Co$_3$Ni$_5$ (Pmm2) | MS0 (remark: doubtful: it includes the strain energy of another functional's geometry) | formation energy per atom -0.02 eV atom⁻¹